Mg30CoNbO32 [P4/mmm] | r2SCAN+U | mean electron effective mass: 39.00 m_e
VPd4Pt [P2/m] | r²SCAN | net magnetic moment: 0.00 μB/atom
Sr4Ca5La [P4/mmm] | r²SCAN | mean Bader charge (Sr): 0.77 e | mean Bader charge (Ca): -0.34 e | mean Bader charge (La): -1.41 e
Na4GeSe4·14H2O [C2] | r2SCAN+SOC | valence split off energy: 0.15 eV | valence spin splitting: 55 meV | conduction spin splitting: 0.00 meV
LaYFe2Si4 [Pm] | r²SCAN | states at the Fermi level per eV per atom of its element (La 5d): 0.39 | states at the Fermi level per eV per atom of its element (La 4f): 0.070 | states at the Fermi level per eV per atom of its element (Y 4d): 0.39 | states at the Fermi level per eV per atom of its element (Fe 3d): 0.68 | states at the Fermi level per eV per atom of its element (Si 3p): 0.15
margarosanite (Ca2PbSi3O9) | r2SCAN+SOC | r2SCAN gap with the coupling: 4.60 eV
Sr3As2F [C2/c] | HSE | calculated least direct gap: 1.67 eV | calculated band gap with spin-orbit coupling: 1.55 eV
RaSr2O3 [P-3m1] | r2SCAN+SOC | valence split off energy: 0.35 eV | valence spin splitting: 0.00 meV | valence spin splitting coefficient α: 0.00 eV Å | conduction spin splitting: 0.00 meV | conduction spin splitting coefficient α: 0.00 eV Å